First-principles data

Q: What does r²SCAN give for ordered TiIrCuGa0.5Al0.5 in P-4m2?
A: The calculated band gap Eg is 0.00 eV.

Task: estimate the r²SCAN result for ScPtIn in Pnma.
Answer: L* 77, a* value -1, CIE 1976 b* coordinate 3 and CIELAB chroma C* 3

Task: estimate the r²SCAN result for DyNi4Si in Cmmm.
Answer: unscreened plasma energy of the conduction electrons 4.44 eV, minimum unscreened plasma energy over polarizations 3.87 eV, lowest plasmon energy 16.81 eV, plasmonic quality factor −ε1/ε2 at 633 nm 0.44, absorptance averaged over the solar spectrum in the opaque limit 34 % and VLT (10 nm film) 28 %

Q: What does HSE give for Ca3Mn2Cu2Sb4 in P-3m1?
A: The calculated smallest valence-to-conduction band separation at the same k-point is 1.49 eV.

Q: What does r²SCAN+U give for CaVP4O12 in C2/c?
A: The elastic tensor component C44 is 68.2 GPa, the elastic tensor component C55 is 28.9 GPa, the elastic tensor component C66 is 27.7 GPa, the elastic tensor component C15 is 6.9 GPa, the elastic tensor component C25 is -10.4 GPa and the elastic tensor component C35 is -8.5 GPa.

Task: estimate the r²SCAN result for Cu8Au3 in C2/m.
Answer: closest Cu–Au contact distance 2.62 Å and nearest-neighbour spacing d(Cu–Cu) 2.62 Å

Q: What does r²SCAN give for BaPd3Ge in Imma?
A: The bulk modulus is 86 GPa.

Task: estimate the r²SCAN+rVV10 result for Ba5Bi2OS in P4/mmm.
Answer: pressure coefficient of the band gap dE_g/dP -47.2 meV/GPa, calculated volume deformation potential of the band gap aV 1.76 eV, calculated rate of change of the minimum vertical gap with the natural logarithm of volume 1.76 eV and bulk modulus B 37.4 GPa

Q: What does r²SCAN give for V3NiRu4 in I4/mmm?
A: The real dielectric function ε1(633 nm) is -2.4 and the imaginary dielectric function ε2(633 nm) is 47.

Q: What does r²SCAN give for La3Mg2Pt3In in Amm2?
A: The DOS at EF with SOC is 0.70 per eV per atom.

Task: estimate the r²SCAN result for MgHfCuAu in F-43m.
Answer: interband ε2 at 0.5 eV 37, interband ε2 at 0.75 eV 51, interband ε2 at 1 eV 37, interband ε2 at 1.25 eV 30, interband ε2 at 1.5 eV 16 and interband ε2 at 2 eV 9.5

Q: What does r²SCAN give for BaCu(SO4)2 in P-1?
A: The E_form is -1.81 eV/atom.